First-principles data

rev-vdW-DF2 predicts that solid Hf(C14H24N)(C7H7) (C14H24N has SMILES Cc1c(C(C)(C)C)[n-]c(C(C)(C)C)c1C, C7H7 has SMILES C1=CC=C[CH-]C=C1) (molecular crystal, space group P212121, 4 formula units per primitive cell, hypothetical packing copied from the Zr analogue) has a Hf-N bond length (avg.) of 2.303 angstrom, a Hf-C bond length (avg.) of 2.376 angstrom, a closest intermolecular H···H contact of 2.22 angstrom, an intermolecular d_min(C···H) of 2.82 angstrom and a closest intermolecular C···C contact of 3.49 angstrom.